Calculated properties

According to r2SCAN meta-GGA, a neutral tungsten vacancy (site 3 of 3) in Mo₅W₇ [Cmmm, #65] (24-atom supercell) has a density of electronic states g(E) within roughly 0.4 eV on either side of the Fermi level of 0.561 states/eV per atom.